{"compound": "a-InGaZnO₄ (cooling rate 3 K/ps)", "system": "O atom (bonded to 1 In, 1 Ga and 2 Zn; 2.81 Å from the defect) at interstitial H (charge +1; as a hydroxyl; nearest metals Zn at 2.5 Å, Zn at 2.6 Å, In at 2.7 Å, Zn at 2.9 Å and Zn at 3.0 Å)", "method": "r²SCAN", "remark": "such values missed their lab check; a learned potential made the glass", "¹⁷O quadrupole coupling C_Q (eQV_zz/h) [MHz]": -2.07, "quadrupolar asymmetry parameter η_Q": 0.58}